At the GGA-PBEsol level, MnFeNi2 in I-4m2 (remark: not the ground state) shows a net magnetic moment of 1.80 μB/atom.
At the r²SCAN level, a (0001)-cut slab of Fe-Sn compound Fe₃Sn (~8 Å thick, outermost Sn replaced by Si) shows a net magnetic moment of 1.95 μB/atom.